Computed values

Formula & Symmetry & System & Theory & Result \\
\hline
B2AsP & R3m & 2 + 2 superlattice & PBEsol & average volume per atom 12.5 A^3/atom \\
WGeSi & P4/mmm, #123 & - & r2SCAN & ρ$_{0λ}$ along c 40.92 10⁻¹⁶ Ω m² \\